Calculated properties

At the r²SCAN level, InAl11O17 (P63/mmc) shows a compression modulus of 170 GPa.
According to r²SCAN+rVV10, tetragonal Ba₂TiO₄ (barium orthotitanate) (I4/mmm, No. 139) has a compression modulus of 120 GPa.
At the r²SCAN level, tetragonal LaV₂CP₂ (P4/mmm, No. 123) shows a compression modulus of 151 GPa.
According to r²SCAN, triclinic Hf₂GeSiO₈ (P-1, No. 2) has a compression modulus of 247 GPa.
At the r²SCAN level, hexagonal Hf₃Ta₂Si₃ (P6₃/mcm, No. 193) shows a compression modulus of 174 GPa.
At the r²SCAN level, orthorhombic Sc₃FeC₄ (Immm, No. 71) shows a compression modulus of 171 GPa.
According to r²SCAN, orthorhombic SrAl₂ThO₆ (Cmcm, No. 63) has a compression modulus of 200 GPa.
At the r²SCAN+U level, triclinic MgNb₇V₇AsO₃₂ (P1, No. 1) shows a compression modulus of 219 GPa.
At the r²SCAN level, trigonal Ba₂Cu₄AlSi (P-3m1, No. 164) shows a compression modulus of 59 GPa.
According to r²SCAN, hexagonal Y₂CuPO₂ (P6₃/mmc, No. 194) has a compression modulus of 130 GPa.
At the r²SCAN level, rhombohedral Au₂TlAl₃ (R-3m, No. 166) shows a compression modulus of 56 GPa.
At the r²SCAN level, alpha-Na3PO4 (P-421c) shows a compression modulus of 56 GPa.
According to r²SCAN, monoclinic NbV₂O₆ (P2₁, No. 4) has a compression modulus of 228 GPa.
At the r²SCAN level, tetragonal Sc₂ZrRu₂Ag₂ (I4/mmm, No. 139) shows a compression modulus of 133 GPa.
According to r²SCAN, trigonal Bi₂CdO₆ (P-31m, No. 162) has a compression modulus of 108 GPa.
At the r²SCAN level, TiMo2 (Cmmm) shows a compression modulus of 206 GPa.
According to r²SCAN, tetragonal NaPd₄Si₄ (I422, No. 97) has a compression modulus of 119 GPa.
At the r²SCAN level, orthorhombic ScSbO₃ (Pnma, No. 62) shows a compression modulus of 139 GPa.
At the r²SCAN level, monoclinic RuP₂O₆ (C2/c, No. 15) shows a compression modulus of 82 GPa.
At the r²SCAN level, tetragonal HfPt₅Ga₂ (I4/mmm, No. 139) shows a compression modulus of 221 GPa.
According to r²SCAN, trigonal FeCo₂C (P-3m1, No. 164) has a compression modulus of 207 GPa.
At the r²SCAN level, monoclinic Ni₃Pt₁₁ (P2/m, No. 10) shows a compression modulus of 245 GPa.
According to r²SCAN, orthorhombic Mg₃Zn₇Te₂O₁₆ (C222₁, No. 20) has a compression modulus of 152 GPa.
According to r²SCAN, orthorhombic CsPt₅PbTe₂ (Cmmm, No. 65) has a compression modulus of 48 GPa.